Calculations on Hf2VCN2 in P3m1 with PET-OMAD-S (machine-learned potential) yield a formation energy of -1.42 eV/atom.
With PBEsol+D3(BJ), we obtain for PbCdS<sub>2</sub> in R-3m, rhombohedral a formation energy of -0.64 eV/atom.
With PBEsol, we obtain for VTa<sub>5</sub>C<sub>6</sub> in P-3m1, trigonal a formation energy of -0.64 eV/atom.
Calculations on Zr<sub>4</sub>Al<sub>2</sub>CO in P-3m1, trigonal with SCAN (remark: doubtful: it includes the strain energy of another functional's geometry) yield a formation energy of -1.17 eV/atom.
With PBE, we obtain for CoZnO<sub>2</sub> in R-3m, rhombohedral (initial structure: C2/m) a formation energy of -0.92 eV/atom.
With PBEsol, we obtain for Pb<sub>3</sub>VMnO<sub>8</sub> in R3m, rhombohedral a formation energy of -1.67 eV/atom.
Calculations on InAlAsBi in P3m1, trigonal with PBE+D3 yield a formation energy of -0.05 eV/atom.
Calculations on ZrCu<sub>2</sub>Au in Fm-3m, cubic with PBEsol yield a formation energy of -0.34 eV/atom.
Calculations on copper thiochromite in C2/m, monoclinic with PBE (remark: not the ground state) yield a formation energy of -0.52 eV/atom.
Calculations on NbMo2ReS8 in P-6m2 with PBE+D3(BJ) yield a formation energy of -0.88 eV/atom.
With PBEsol, we obtain for Ga<sub>3</sub>O<sub>4</sub> in Fd-3m, cubic (remark: doubtful: it includes the strain energy of another functional's geometry) a formation energy of -1.72 eV/atom.
Calculations on PtNbS<sub>2</sub>Se<sub>2</sub> in P3m1, trigonal with PBE (remark: doubtful: it includes the strain energy of another functional's geometry) yield a formation energy of -0.43 eV/atom.
Calculations on Y<sub>6</sub>FeNi in Pmc2<sub>1</sub>, orthorhombic with PBE yield a formation energy of -0.12 eV/atom.
With r2SCAN, we obtain for NaGe<sub>5</sub> in P-42<sub>1</sub>m, tetragonal a formation energy of 0.04 eV/atom.
With PBEsol, we obtain for AgAuSSe in R3m (remark: doubtful: it includes the strain energy of another functional's geometry) a formation energy of 0.14 eV/atom.
Calculations on CaFCl in P4/nmm, tetragonal with MS2 (remark: doubtful: it includes the strain energy of another functional's geometry) yield a formation energy of -3.23 eV/atom.
With PBE, we obtain for ordered Sc<sub>0.5</sub>Al<sub>0.5</sub>N in R-3m, rhombohedral a formation energy of -1.48 eV/atom.
Calculations on ordered VS<sub>0.5</sub>Se<sub>1.5</sub> in P-3m1, trigonal with PBE+D3(BJ) yield a formation energy of -0.77 eV/atom.
With LAK, we obtain for Si2CGe in P63mc (remark: doubtful: it includes the strain energy of another functional's geometry) a formation energy of 0.45 eV/atom.
Calculations on ordered CdSe<sub>0.5</sub>Te<sub>0.5</sub> in P3m1, trigonal with PBEsol yield a formation energy of -0.46 eV/atom.
With PBEsol, we obtain for B<sub>5</sub>AlSb<sub>6</sub> in P3m1, trigonal a formation energy of 0.38 eV/atom.
Calculations on Sc<sub>2</sub>InGaO<sub>6</sub> in R3, rhombohedral with LDA (remark: doubtful: it includes the strain energy of another functional's geometry) yield a formation energy of -3.10 eV/atom.
Calculations on Ti2SSe3 in P-3m1 (P-3m1 order with 12% unlike pairs) with vdW-DF-C09 yield a formation energy of -1.35 eV/atom.
Calculations on ordered Mg<sub>0.2</sub>Zn<sub>0.8</sub>S in R3m, rhombohedral with SevenNet-l3i5 (machine-learned potential) yield a formation energy of -0.93 eV/atom.